Computed values

At the DFT (PBE) level, a 2D form of Mo2S3Te (in-plane εxx = εyy = -3%) shows a hole effective mass (harmonic mean over directions) of 4.527 m_e. According to r2SCAN meta-GGA, trigonal Mg2Br3I (space group P3m1) has a hole effective mass (harmonic mean over directions) of 0.599 m_e. At the r2SCAN meta-GGA level, α-quartz GeO2 (space group P3221) (remark: doubtful) shows a hole effective mass (harmonic mean over directions) of 4.227 m_e. At the r²SCAN+D4 level, orthorhombic BiTeBr (space group Pnma) shows a hole effective mass (harmonic mean over directions) of 1.588 m_e. At the WC level, TiO2 (space group Fd-3m) (at 1.5 GPa) (remark: doubtful) shows a hole effective mass (harmonic mean over directions) of 1.286 m_e. Measurements on TiO2 (anatase, I41/amd) at ambient pressure find a hole mass of 0.8 m_e. At the DFT (PBE) level, orthorhombic gallium tantalum oxide GaTaO4 (space group Cmc21) (remark: doubtful) shows a hole effective mass (harmonic mean over directions) of 1.451 m_e. At the DFT (PBEsol) level, MgZnO2 (space group P3m1) (-1.5% biaxial strain in the (0001) plane) shows a hole effective mass (harmonic mean over directions) of 0.802 m_e, an energy relative to the unstrained structure of 4.511 meV/atom and a mean in-plane stress σ∥ (positive = tensile) of -3.895 GPa. At the DFT (PBEsol) level, rhombohedral strontium cadmium sulfide SrCd4S5 (space group R-3m) (at a pressure of 1.5 GPa) (remark: doubtful) shows a hole effective mass (harmonic mean over directions) of 0.500 m_e. At the DFT (PBE) level, tetragonal magnesium zinc oxide MgZn4O5 (space group I-4m2) ((100) in-plane biaxial strain of -3%) shows a hole effective mass (harmonic mean over directions) of 0.644 m_e, an energy relative to the unstrained structure of 14.61 meV/atom and a mean in-plane stress σ∥ (positive = tensile) of -6.061 GPa. According to DFT (PBE), monoclinic scandium copper indium oxide ScCu4In3O8 (space group C2/m) (remark: doubtful) has a hole effective mass (harmonic mean over directions) of 3.736 m_e. At the r2SCAN meta-GGA level, monoclinic SnGe2SiO8 (space group P2/m) shows a hole effective mass (harmonic mean over directions) of 1.426 m_e. At the PBE+D4 level, cubic double perovskite Sr2AlSbO6 (under uniaxial strain of +2.25% in the [110] direction, other dimensions fixed) shows a hole effective mass (harmonic mean over directions) of 0.992 m_e, an energy relative to the unstrained structure of 5.548 meV/atom and a σ_uniaxial (tensile > 0) of 6.312 GPa. According to DFT (PBEsol), rhombohedral scandium indium gallium selenide Sc2InGaSe6 (space group R3) (+2% (0001) biaxial strain, out-of-plane dimension fixed) (remark: doubtful: the gap is so narrow that the bands may be inverted) has a hole effective mass (harmonic mean over directions) of 0.644 m_e. According to GLLB-SC, hexagonal InGaO3 ((11-20) in-plane biaxial strain of -3%) has a hole effective mass (harmonic mean over directions) of 1.773 m_e. According to LAK, orthorhombic lead tin titanium oxide Pb2SnTiO6 (space group Imm2) has a hole effective mass (harmonic mean over directions) of 0.714 m_e. At the WC level, orthorhombic indium gallium phosphide InGa4P5 (space group Imm2) (+3% axial strain in the [100] direction) shows a hole effective mass (harmonic mean over directions) of 0.167 m_e. According to DFT (PBE), AlBN2 (space group P-4m2) (remark: doubtful) has a hole effective mass (harmonic mean over directions) of 0.704 m_e. According to PBE+D3(BJ), rhombohedral CuBiSbCl (space group R3m) (at a pressure of 1 GPa) (remark: doubtful) has a hole effective mass (harmonic mean over directions) of 0.186 m_e. According to DFT-LDA, GaAlBN3 (space group Cm) (at 4 GPa) has a hole effective mass (harmonic mean over directions) of 0.835 m_e. At the GLLB-SC level, β-Cu2HgI4 (space group I-42m) (+2.4% uniaxial strain along [110]) shows a hole effective mass (harmonic mean over directions) of 0.545 m_e. According to DFT-LDA, monoclinic GaAlAsP (space group Cm) (under uniaxial strain of +3% in the [100] direction, other dimensions fixed) has a hole effective mass (harmonic mean over directions) of 0.200 m_e. According to PBE+D3(BJ), PbSb2O6-type SrSb2O6 (remark: doubtful) has a hole effective mass (harmonic mean over directions) of 3.928 m_e. At the DFT (PBEsol) level, monoclinic Hf2ZrGeO8 (space group P2/m) (-1.5% (001) biaxial strain, out-of-plane dimension fixed) shows a hole effective mass (harmonic mean over directions) of 1.888 m_e, an energy relative to the unstrained structure of 9.266 meV/atom and a mean in-plane stress σ∥ (positive = tensile) of -8.136 GPa. According to r2SCAN meta-GGA, tetragonal lanthanum lutetium aluminum oxide LaLuAl2O6 (space group I-42m) has a hole effective mass (harmonic mean over directions) of 1.143 m_e. According to r2SCAN meta-GGA, trigonal Pb4SSe2Te (space group P3m1) has a hole effective mass (harmonic mean over directions) of 0.504 m_e. At the DFT (PBE) level, trigonal sodium platinum carbide Na2PtC2 (space group P-3m1) (remark: doubtful) shows a hole effective mass (harmonic mean over directions) of 0.531 m_e. At the DFT-LDA level, monoclinic Ge2Sb2S2Te3 (space group Cm) (remark: doubtful: the gap is so narrow that the bands may be inverted) shows a hole effective mass (harmonic mean over directions) of 0.235 m_e. At the revPBE level, rhombohedral scandium indium nitride ScInN2 (space group R-3m) shows a hole effective mass (harmonic mean over directions) of 0.425 m_e. At the DFT (PBE) level, matlockite-type CaFCl ((100) in-plane biaxial strain of +3.6%) (remark: doubtful) shows a hole effective mass (harmonic mean over directions) of 6.676 m_e. According to DFT-LDA, orthorhombic lithium tantalum niobium oxide Li3TaNb2O9 (space group Cmmm) (remark: doubtful) has a hole effective mass (harmonic mean over directions) of 1.576 m_e. According to rSCAN, thenardite (Na2SO4) ((001) in-plane biaxial strain of -1.5%) (remark: doubtful) has a hole effective mass (harmonic mean over directions) of 3.675 m_e. According to DFT-LDA, 27R-SiC ((0001) in-plane biaxial strain of +2%) has a hole effective mass (harmonic mean over directions) of 0.541 m_e. When unstrained SiC (α, P63mc) is measured, the hole mass is 1 m_e (weighted average).